Calculated properties

formula & system & theory & remark & shortest Ru-Si distance (adsorbate Ru, surface Si) [Å] & shortest Ru_ads–Ru_surf distance [Å] & shortest C-Ru distance (adsorbate C, surface Ru) [Å] & max. Ru-C bond length (adsorbate) [Å] & max. C-O bond length (adsorbate) [Å] \\
\hline
Ru(CO)4 adsorbed on Ru/Si-terminated CsCl-type RuSi(110) precovered with 6.2 CH3 per nm² & 0.97 nm² cell & rev-vdW-DF2 & the surface itself rearranges; an adsorbed state may be short-lived & 2.52 & 2.85 & 2.02 & 2.16 & 1.18 \\